Calculated properties

## tetragonal HfSiO4 [I-4m2, No. 119]
LDA results
bulk modulus: 224 GPa